Computed values

Formula	Symmetry	Theory	Formation energy [eV/atom]
Al2C3Ti5 MAX phase	-	PBEsol	-0.80
OsSSb	#14	r2SCAN	-0.34
CaGaGeIr2	#107	r2SCAN	-0.71
O5SiY2	#15	HSE06	-3.49